DFT results

compound  space group  system  theory  (ρλ)_ab [10⁻¹⁶ Ω m²]  ρλ figure of merit for c-axis transport [10⁻¹⁶ Ω m²]
SiP  #107  using the GeP cell parameters  r²SCAN  8.187  66.90